Simulation summary

With PBEsol+D3, we obtain for Mg2Hg6SeSTe6 (space group Pm) (remark: doubtful: it includes the strain energy of another functional's geometry) an E_mix (ref. MgHg3SeTe3 and MgHg3STe3, both R3m) of -1.162 meV atom⁻¹.